According to rev-vdW-DF2, the H-transfer step from adsorbed C2H5 to the Rh(111) surface, C2H5* → C2H4* + H* has a stretched C-H bond length in the TS geometry (bond breaking) of 1.33 Å, a ν_imag of the transition state (magnitude, slab frozen) of 330 cm⁻¹, a Bader charge on the adsorbate in the transition state (net) of 0.01 e and a ZPVE correction to the forward barrier height of -0.11 eV.

According to rev-vdW-DF2, the elementary step cyclo[C(CH(CH2)2)CCHC(CH3)(O)CCH]* + O* -> cyclo[C(CH(CH)(CH2))CCHC(CH3)(O)CCH]* + OH* on the Ru(10-15) surface has a stretched C-H bond length in the TS geometry (bond breaking) of 1.50 Å, a TS H···O distance (bond formation) of 1.22 Å, a ν_imag of the transition state (magnitude, slab frozen) of 1726 cm⁻¹, a Bader charge on the adsorbate in the transition state (net) of -2.33 e and a ZPVE correction to the forward barrier height of -0.12 eV.

At the rev-vdW-DF2 level, CH3CH2CH3(ads) → CH3CH2CH2(ads) + H(ads) on Si-terminated RhSi(011) (MnP type, axes b < a < c) shows a stretched C-H bond length in the TS geometry (bond breaking) of 1.49 Å, a ν_imag of the transition state (magnitude, slab frozen) of 1140 cm⁻¹, a Bader charge on the adsorbate in the transition state (net) of -0.32 e and a ZPVE correction to the forward barrier height of -0.14 eV.

At the rev-vdW-DF2 level, H transfer from adsorbed acac to the Ir(211) surface to form adsorbed CH3C(O)CC(CH3)O (acac: acetylacetonate) shows a stretched C-H bond length in the TS geometry (bond breaking) of 1.49 Å, a ν_imag of the transition state (magnitude, slab frozen) of 725 cm⁻¹, a Bader charge on the adsorbate in the transition state (net) of -0.49 e and a ZPVE correction to the forward barrier height of -0.11 eV.